Task: estimate the rMS-RPBEl result for Ag2PdAuSn2 (P4/nmm, no. 129) (remark: doubtful: it includes the strain energy of another functional's geometry).
Answer: formation energy -0.2 eV/atom

Q: What does r²SCAN+D3(BJ) give for SbO2IF8 (P2_1/c, no. 14) (at 4 GPa)?
A: The lowest optical phonon at the zone centre (negative if imaginary) is 59.06 cm⁻¹.